Computed values

1. wurtzite gallium mononitride (P6<sub>3</sub>mc), N vacancy defect next to a substitutional As impurity at the N site (Vac<sub>N</sub>–As<sub>N</sub>), N↑ − N↓ equivalent to 1 μB at q = +2 and 0 μB at q = +1: HISS (remark: one charge is never the lowest (negative U); such values missed their lab check) relaxation energy (charge +2, from the geometry of charge +1) 0.75 eV, Huang Rhys factor (charge +2, from the geometry of charge +1) 29, effective phonon energy (charge +2, along the +2/+1 configuration coordinate) 22 meV, relaxation energy (charge +1, from the geometry of charge +2) 0.91 eV, Huang Rhys factor (charge +1, from the geometry of charge +2) 31, effective phonon energy (charge +1, along the +2/+1 configuration coordinate) 26 meV